DFT results

WMoS3Te (space group P3m1), +3% biaxial strain parallel to (0001), zero out-of-plane strain by PET-OMat-S+D3(BJ) (machine-learned potential) → wavenumber of the lowest-lying optical phonon at the Brillouin zone centre (negative if imaginary) 24.89 cm-1
Rb4SnS4 (space group P-43m) by PET-MAD-S 1.6 (machine-learned potential) → wavenumber of the lowest-lying optical phonon at the Brillouin zone centre (negative if imaginary) 50.21 cm-1
GaScO3 (space group I4/mcm) by MACE-MPA-0 (machine-learned potential) → wavenumber of the lowest-lying optical phonon at the Brillouin zone centre (negative if imaginary) -356.0 cm-1
ordered CdSe0.5Te0.5 (space group R3m), -1.2% equibiaxial strain in (0001) by bond-order (force field) → wavenumber of the lowest-lying optical phonon at the Brillouin zone centre (negative if imaginary) 55.41 cm-1
BaMgSe2 (space group R-3m) by DFT (PBE) → wavenumber of the lowest-lying optical phonon at the Brillouin zone centre (negative if imaginary) 89.34 cm-1, average ε_∞ 6.404
rock salt lutetium bismuthide, under uniaxial strain of -0.8% in the [111] direction by MACE-MPA-0 (machine-learned potential) → wavenumber of the lowest-lying optical phonon at the Brillouin zone centre (negative if imaginary) 111.5 cm-1
clinocervantite (antimony tetroxide), under uniaxial strain of -1.5% in the [100] direction by DFT (PBEsol) → wavenumber of the lowest-lying optical phonon at the Brillouin zone centre (negative if imaginary) 84.66 cm-1
ordered Sc0.8Al0.2N (space group R-3m) by PET-OMAD-S (machine-learned potential) → wavenumber of the lowest-lying optical phonon at the Brillouin zone centre (negative if imaginary) 126.6 cm-1
A-type lanthanum oxide by DFT (PBEsol) → wavenumber of the lowest-lying optical phonon at the Brillouin zone centre (negative if imaginary) 103.9 cm-1, average ε_∞ 4.872, n_∞ (orientational average) 2.207, Δn (n_e − n_o) -0.016 [experiment: electronic permittivity = 4 (refractive index squared), refractive index = 2.03 (at 589 nm)]
B2 RuAl (space group Pm-3m), -2.4% uniaxial strain along [001] by DFT (PBE) → wavenumber of the lowest-lying optical phonon at the Brillouin zone centre (negative if imaginary) 309.6 cm-1
TiTaSi (space group Pnma) by MACE-MPA-0 (machine-learned potential) → wavenumber of the lowest-lying optical phonon at the Brillouin zone centre (negative if imaginary) 93.72 cm-1
PbTiO2S (space group P4mm) by DFT (PBEsol) → wavenumber of the lowest-lying optical phonon at the Brillouin zone centre (negative if imaginary) 107.6 cm-1, average ε_∞ 9.002, n_∞ (orientational average) 3.000
Co8GeN (space group P-42m) by PET-OMat-S (machine-learned potential) → wavenumber of the lowest-lying optical phonon at the Brillouin zone centre (negative if imaginary) -63.51 cm-1
B2 ScRu (space group Pm-3m), +3% biaxial strain in the (111) plane, other dimensions held by DFT-LDA → wavenumber of the lowest-lying optical phonon at the Brillouin zone centre (negative if imaginary) 197.2 cm-1
PbCdSe2 (space group I4/mcm) by MACE-MPA-0 (machine-learned potential) → wavenumber of the lowest-lying optical phonon at the Brillouin zone centre (negative if imaginary) -49.57 cm-1
MgGeZnO3 (space group P3m1) by DFT (PBEsol) → wavenumber of the lowest-lying optical phonon at the Brillouin zone centre (negative if imaginary) -29.34 cm-1
Hf4S5Se2Te (space group Cm) by PET-OMat-S (machine-learned potential) → wavenumber of the lowest-lying optical phonon at the Brillouin zone centre (negative if imaginary) 45.41 cm-1
trigonal barium disilicide (space group P-3m1), -4.5% equibiaxial strain in (0001) by revPBE → wavenumber of the lowest-lying optical phonon at the Brillouin zone centre (negative if imaginary) 131.1 cm-1
B3PAs2 (space group Imm2), +2.4% biaxial strain in the (100) plane by rev-vdW-DF2 → wavenumber of the lowest-lying optical phonon at the Brillouin zone centre (negative if imaginary) 179.8 cm-1
Mg2Au3Zn (space group R-3m) by MACE-MPA-0 (machine-learned potential) → wavenumber of the lowest-lying optical phonon at the Brillouin zone centre (negative if imaginary) -47.18 cm-1
Mn4FeNi5 (space group P4/mmm) by PET-OMat-S (machine-learned potential) → wavenumber of the lowest-lying optical phonon at the Brillouin zone centre (negative if imaginary) 73.98 cm-1
SnSi3C4 (space group P3m1) by DFT (PBE) → wavenumber of the lowest-lying optical phonon at the Brillouin zone centre (negative if imaginary) 115.8 cm-1, average ε_∞ 7.805
WC-type tantalum nitride, +2.4% equibiaxial strain in (0001) by DFT (PBE) → wavenumber of the lowest-lying optical phonon at the Brillouin zone centre (negative if imaginary) 481.5 cm-1
La2ScAlO6 (space group P4/mmm) by SevenNet-l3i5 (machine-learned potential) → wavenumber of the lowest-lying optical phonon at the Brillouin zone centre (negative if imaginary) -98.76 cm-1